## Ta3Nb8 (C2/m)
rev-vdW-DF2 results
DOS within ~0.4 eV of EF: 1.409 states/eV per atom

## In1 Ni4 Y1 (F-43m), neutral V_Y, 24-atom cell, from the pure elements
PBEsol results
defect formation energy: 3.09 eV

## Co2 Ni1 Ru2 Si10 (C2/m)
r2SCAN results
cell length a: 12.20 Å
lattice parameter b: 5.281 Å
c: 8.406 Å
crystallographic density Dx: 5.450 g/cm3
mean NN distance: 2.287 Å
lattice angle β of the conventional cell: 132.1 degrees

## Ti3Al (Pmmn)
TM results
DOS within ~0.2 eV of EF: 0.902 states/eV per atom

## TlHgInCl6 (P312)
LDA results
remark: doubtful: it relaxed to a cell whose proportions differ from the given one's by over 8%
volume per atom: 27.6 Å³ per atom

## Ag1 Pd5 Sn3(10-10) surface (P6_3/mcm), 13.7 Å film
MACE-MPA-0 (machine-learned potential) results
surface energy per unit area: 0.74 J m⁻²

## MgZnPb4Sn2Se4S4 (Pm)
HSE06 results
theoretical energy gap: 0.72 eV

## Mg3Y3IrAgCu (P3), neutral Cu-on-Mg antisite, 27-atom cell
HSE06 results
DOS within ~0.4 eV of EF: 0.622 states/eV per atom

## BaMg2As2 (I4/mmm), (100) surface, 17.2 Å film
LDA results
theoretical energy gap: 0.44 eV

## Ag1 Au6 Cd1 Mn1 (Cm)
PBEsol results
ΔEf: -0.09 eV per atom

## six-layer hexagonal BaRuO3, S_O (site 2 of 2), 1 in 18
HSE06 results
remark: doubtful: it includes the strain energy of another functional's geometry
substitutional energy: 2.98 eV

## O1 Sr2 Te1(110) surface (Cmcm), 16.2 Å film
r2SCAN results
electron affinity χ: 2.31 eV